Within r²SCAN, Gd$_2$Ge$_2$O$_7$ [C2/m] is found to have a normalized volume derivative of the magnetic moment, (V/M)(dM/dV) of 0.01 and an incompressibility K of 118 GPa.